Simulation summary

At the DFT (PBEsol) level, Eu2Ge2O7 (C2/m, #12) shows a PBEsol band gap excluding f states (at the Hubbard-I valence) of 3.8 eV. At the DD-r²SCANH with spin-orbit coupling level, TlLaS2 (R-3m) shows an Eg^dir − Eg (DD-r2SCANH) of 0.53 eV.